First-principles data

Crystal, Space group, Case, Functional, Remark, Result
gaseous FeI2(CO)2, -, name: dicarbonyldiiodoiron, PBE0-D3(BJ)//ωB97X-D3(BJ), not checked against measurements; a ground state's spin is unsure, vertical ionization energy 8.58 eV; adiabatic ionization energy (the cation is rearranged) 8.54 eV; adiabatic electron affinity 2.96 eV
"silicon (100) surface, 2×1 dimer reconstruction, with one hydrogen atom on each dimer atom", -, "reaction Si-H* + Mo(PhEt)2 → Si-Mo(PhEt)(PhEt·H)* (Mo(PhEt)2 = bis(ethylbenzene)molybdenum), 1.18 nm² supercell, gas pressure 10 Pa", transition-state theory on optB88-vdW//r2SCAN+rVV10, r2SCAN+rVV10 missed its lab check on sticking probabilities; a lower path may exist; a structure isn't fully relaxed; an electron probably moves on adsorption; crowded by its periodic images; the saddle may be that of another motion, "log10 of the forward rate per site in s⁻¹, ignoring the reverse reaction (250 °C) -6.0"
the aqueous cleavage of the Si-N bond of Si(NHSiH3)2F-NHSiH3 (a cluster model of silicon nitride) by HCl, -, "3 further explicit waters, etchant at 1 mol/L, its parts already together, associative path", ωB97M-V/SMD//B3LYP-D4, this method missed its lab check, "Gibbs energy of the reactant complex relative to the separated reactants (25 °C) 26.7 kJ/mol; Gibbs energy of the first transition state relative to the separated reactants (Si-Cl forms, 25 °C) 32.0 kJ/mol; Gibbs energy of the intermediate relative to the separated reactants (adduct, 25 °C) 22.7 kJ/mol; Gibbs energy of the second transition state relative to the separated reactants (Si-N breaks, 25 °C) 48.3 kJ/mol; Gibbs energy of the product complex relative to the separated reactants (25 °C) 4.2 kJ/mol"
the reaction CH2CHC* → CHCHC* + H* on Si/Ti-terminated C54-TiSi2(131) (axes a < b < c), -, -, RPBE//rev-vdW-DF2, "the barrier may be too low, as DFT didn't follow the whole path", activation barrier from the adsorbed reactant 1.18 eV
tetragonal BaPdSi3, I4mm, r²SCAN geometry, PBEsol + Boltzmann transport with a constant mean free path, the same calculation in r2SCAN missed its lab check, ordinary weak-field Hall coefficient at 295 K (negative if electron-like) (field along a) 0.248 ×10⁻¹⁰ m³/C; ordinary weak-field Hall coefficient at 295 K (negative if electron-like) (field along c) 1.17 ×10⁻¹⁰ m³/C; ordinary weak-field Hall coefficient at 295 K (negative if electron-like) (averaged over directions) 0.556 ×10⁻¹⁰ m³/C
bare Mo(110), -, "ordered monolayer of the amine C8H19N (R-NH2 → RNH2*, R = octyl), 4.77 molecules per nm², 1 per cell", rev-vdW-DF2, this kind of calculation missed its lab check; such changes were mostly too negative, change in work function on coating -2.71 eV
the gas-phase dissociative ionization e⁻ + La(OMe)2 → La(OMe)⁺ + OCH3 + 2 e⁻, -, -, PBE0-D3(BJ)//ωB97X-D3(BJ), not checked against measurements, thermochemical threshold energy at 0 K 9.77 eV
single Sr atom on free-standing graphene with a C monovacancy whose 3 edge atoms are substituted by N, -, -, HSE06+rVV10 on r2SCAN+rVV10 geometries, the same calculation in r2SCAN+rVV10 missed its lab check, "binding energy (at its deepest site, against the free atom, positive if bound) 4.69 eV; energy relative to the free atom (at the transition state for passing through) 2.35 eV; energy relative to an adatom on the pristine sheet (at its deepest site) -3.68 eV; energy relative to an adatom on the pristine sheet (at the transition state for passing through) 3.36 eV"
reaction H2* → 2 H* on Si-terminated tetragonal MoSi2(112) precovered with 14.5 O per nm², -, in-plane cell area 1.24 nm², optB88-vdW//rev-vdW-DF2, the same calculation in rev-vdW-DF2 missed its lab check on clean surfaces' barriers; the layer has a lower arrangement that the search missed; the surface itself rearranges; may include a further rebuilding of the surface; it binds differently on the clean surface, "energy of the transition state less that on the clean surface, both relative to the gas 0.24 eV"
gaseous Sr(C5Me5)2, -, name: bis(pentamethylcyclopentadienyl)strontium, B2GP-PLYP-D3(BJ)//ωB97X-D3(BJ), not checked against measurements, vertical ionization energy 6.78 eV; adiabatic ionization energy 6.45 eV; vertical electron affinity 0.11 eV
non-crystalline InGaZnO4, -, "In atom (bonded to 5 O at 2.04 to 2.38 Å), quenched structure 8, no defects", HSE06 on r2SCAN geometries, "such values missed their lab check, which had only other elements; a learned potential made the glass", quadrupole coupling C_Q of ¹¹⁵In -311 MHz
reaction Co(CH3NC(CH3)NCH2)* → Co* + CH3NC(CH3)NCH2* on Co/Si-terminated CoSi(100) precovered with 6.8 SiCl per nm², -, in-plane cell area 1.17 nm², optB88-vdW//rev-vdW-DF2, the same calculation in rev-vdW-DF2 missed its lab check on clean surfaces' barriers; the layer has a lower arrangement that the search missed; the saddle has no imaginary mode on a rigid slab; the layer rearranges into a lower form than its reference, activation barrier from the adsorbed reactant 0.24 eV
Ti2GaC MAX phase, P63/mmc, r2SCAN structure, GGA-PBEsol, -, ballistic conductance per area (across the (0001) plane) 0.196 ×10¹⁵ S/m²; ballistic conductance per area (across the (10-10) plane) 0.537 ×10¹⁵ S/m²; ballistic conductance per area (across the (11-20) plane) 0.511 ×10¹⁵ S/m²; ballistic conductance per area (across the (10-11) plane) 0.531 ×10¹⁵ S/m²
the reaction RhH(PF3)2* → RhH(PF3)* + PF3* on Si-terminated MnP-type RhSi(011) (axes b < a < c), -, -, r2SCAN+rVV10//rev-vdW-DF2, this method puts whole depositions too far uphill, reaction energy (each species adsorbed separately) 0.39 eV
"monoclinic Hf0.5Zr0.5O2 of space group P21/c doped with Gd (3.12% of cation sites) and Sc (3.12% of cation sites), compensated by vacancies on 1.56% of O sites", -, "cell and ions relaxed to zero stress, single Hf15Zr15GdScO63 SQS cell", r2SCAN+rVV10, not checked against measurements, energy relative to the polar Pca21 phase -32.2 meV per formula unit
non-crystalline In–Ga–Zn oxide with [In]:[Ga]:[Zn] = 2:1:1, -, "Zn atom (bonded to 3 O; 2.82 Å from the defect) at interstitial H (charge -1; as a hydroxyl; nearest metals In at 2.6 Å, In at 2.7 Å, Zn at 2.8 Å, Ga at 2.8 Å and Zn at 3.2 Å)", r²SCAN, "such values missed their lab check; a learned potential made the glass; it may ionize in a larger cell; metals trap two of the electrons, and in HSE06 such forms are almost never as stable as charge +1", quadrupole coupling C_Q of ⁶⁷Zn 47.9 MHz; field-gradient asymmetry η 0.40
a free-standing (111) film of 5 cation layers cut from polar orthorhombic (Pca21) HfO2, -, "polar axis c, with 2 × (O replaced by 2 F) on each face per 45 Å² cell", PBEsol on r2SCAN+rVV10 geometries, not checked against measurements; includes the effect of the field from its faces' net charge; it may have no barrier to the lower form; only metastable, "excess energy per surface area (mean of both faces, relative to the crystal and free HF and H2O at 0 K) 0.059 J/m²; energy relative to the bulk monoclinic (P21/c) phase and free HF and H2O at 0 K 76.7 meV per cation; energy change from the bare film (per O replaced by 2 F, taking up HF and giving off H2O, negative if favorable) -1.910 eV"
solid Ta(C5H10N)5 (C5H10N has SMILES C1CC[N-]CC1), -, "molecular crystal in the P21/c structure, primitive cell of 4 formula units", r2SCAN-D4//rev-vdW-DF2, the same calculation in rev-vdW-DF2 missed its lab check on differences between like compounds, static sublimation energy (no vibrations) 128.0 kJ/mol; sublimation enthalpy at 298 K (estimated as the static energy minus 2RT) 123.0 kJ/mol; D4 dispersion part of the static sublimation energy 100.4 kJ/mol
H2O on α-quartz SiO2(0001) with a surface F density of 9.7 nm⁻², -, "coverage 0.70 × 10¹⁴ cm⁻², molecular state", r2SCAN+rVV10, not checked against measurements, adsorption energy (negative if bound) -0.36 eV
copper interstitial in amorphous SiOCN with 11% hydrogen, -, "q = -1, average of the lowest-energy sites of the cells", r²SCAN, this method missed its lab check; the glass is a bond-switching model, distance from Cu to its nearest atom 1.63 Å
I/Cu(111) with 13.7 I atoms nm⁻² adsorbed on the originally clean surface, -, surface area of 0.66 nm² per cell, r2SCAN+rVV10, "a rebuilt layer, which a real surface needn't reach; r2SCAN+rVV10's magnetism here may be an artefact; this method missed its lab check on level shifts", work function 5.86 eV; change in work function from the unmodified surface 0.92 eV
gaseous Ta(NEt2)2, -, name: bis(diethylamido)tantalum, ωB97M-V//ωB97X-D3(BJ), not checked against measurements, vertical ionization energy 5.71 eV
the aqueous cleavage of the Ge-H bond of GeH(GeH3)2-H (a cluster model of germanium) by water, -, "6 further explicit waters, in pure water, direct path with no adduct", ωB97M-V/SMD//B3LYP-D4, this method missed its lab check; ωB97M-V's barriers for Ge and SiGe are far above those from measured etch rates, gas-phase electronic part of the Gibbs energy barrier at 25 °C 201.0 kJ/mol; continuum solvation part of the Gibbs energy barrier at 25 °C -51.7 kJ/mol; zero-point part of the Gibbs energy barrier at 25 °C -5.3 kJ/mol; thermal enthalpy part of the Gibbs energy barrier at 25 °C 0.5 kJ/mol; entropic (-TΔS) part of the Gibbs energy barrier at 25 °C 47.9 kJ/mol
LaF3(0001) slab, -, "reaction La(py)* + 3 F* → La vacancy + LaF3(py)(g) (py = pyridine) at a top La atom (originally bonded to 9 F), surface area of 1.33 nm² per cell", HSE06-D3(BJ)//r2SCAN+rVV10, not checked against measurements, desorption energy of the etch product 5.76 eV
reaction NbCp(CO)4(g) + 2 SiH3N(CH3)2(g) → NbSi2(s) + 2 CH3NCH2(g) + 5/3 CH3CCH(g) + 4 CO(g) + 19/6 H2(g), -, -, CCSD(T) with measured sublimation enthalpies and rev-vdW-DF2's formation energy of the solid, -, reaction enthalpy at 298 K 4.74 eV
gas-phase reaction VCl3(OiPr) → VCl3 + OiPr, -, -, PBE0-D3(BJ), -, V-O distance to the leaving ligand in the reactant 1.705 Å; total Wiberg-Mayer bond order to the leaving ligand 1.19; relaxed force constant of the bond that breaks 458 N/m; Bader charge on the leaving ligand in the reactant -0.37 e; electronic dissociation energy to unrelaxed fragments 364 kJ/mol
W_Ta substitutional defect in amorphous Ta2N, -, mean of the per-site values, RPBE on r2SCAN geometries, not checked against measurements; a learned potential made the glass, substitution energy (against bulk W and bulk Ta) 1.04 eV
"CO2* dissociation to CO* + O* on the (110) face of the γ phase of TiAl, Al-terminated", -, -, harmonic transition-state theory on r2SCAN+rVV10//rev-vdW-DF2, the same calculation in rev-vdW-DF2 missed its lab check on barriers; the slab's lower magnetic state isn't used, "log10 of the forward rate constant in s⁻¹ (200 °C) 12.7; log10 of the forward rate constant in s⁻¹ (300 °C) 12.8; log10 of the forward rate constant in s⁻¹ (400 °C) 12.9; log10 of the backward rate constant in s⁻¹ (300 °C, per site at unit coverages) -3.3; log10 of the reaction probability per collision from the gas (300 °C) 0.0"
gaseous Mo(NtBu)2(OH)2⁺, -, "doublet, cation of: bis(tert-butylimido)dihydroxomolybdenum", ωB97X-D3(BJ), -, shortest Mo-N distance (center to ligand) 1.727 Å; longest Mo-N distance (center to ligand) 1.754 Å; Mo-O distance (center to ligand) 1.847 Å; N-Mo-N angle 97 degrees; N-Mo-O angle 112 degrees; O-Mo-O angle 111 degrees
amorphous Ga-Zn mixed oxide with a molar Ga-to-Zn ratio of 1:5, -, "O atom (neighbours Zn at 1.83 Å (which has 3 O), Zn at 1.93 Å (4 O), Zn at 1.94 Å (4 O); 3.13 Å from the defect) at an O vacancy (charge +1; the missing O was bonded to 1 Ga and 3 Zn; nearest metals Ga at 1.7 Å, Zn at 1.9 Å, Zn at 2.5 Å, Zn at 2.7 Å and Ga at 3.2 Å)", HSE06 on r2SCAN geometries, a learned potential made the glass; this form is never the stable one in HSE06, net s spin on the atom (in its PAW sphere) 0.006 electrons; net p spin on the atom (in its PAW sphere) 0.070 electrons
MgZn2-type ScOs2, -, r²SCAN geometry, r2SCAN + Boltzmann transport with a constant mean free path, not checked against measurements, "transverse orbital magnetoresistance Δρ/ρ (averaged over three axes, with field times mean free path at 100 T nm) 1.6 %; transverse orbital magnetoresistance Δρ/ρ (averaged over three axes, with field times mean free path at 1000 T nm) 44 %; longitudinal orbital magnetoresistance Δρ/ρ (averaged over three axes, with field times mean free path at 100 T nm) 0.71 %; longitudinal orbital magnetoresistance Δρ/ρ (averaged over three axes, with field times mean free path at 1000 T nm) 16 %"
gaseous Te(OMe)⁻, -, "singlet, anion of: methoxotellurium", ωB97X-D3(BJ), -, Hirshfeld charge on the Te atom -0.60 e; Hirshfeld charge on the methoxo ligand -0.40 e